Computed values

r²SCAN+rVV10 run on sulfur-doped 2H-WSe₂ (P63/mmc) at a doping level of 6.7×10²⁰ atoms/cm³ (2.08% Se-site substitution), bulk layered crystal, periodic array of neutral dopants, at the undoped r2SCAN+rVV10 lattice, site symmetry 3m (remark: not checked against measurements) finished: mean nearest-neighbor distance of S = 2.411 Å, displacement of S from the lattice site = 0.17 Å, mean nearest-neighbor distance of the replaced atom in the undoped host = 2.533 Å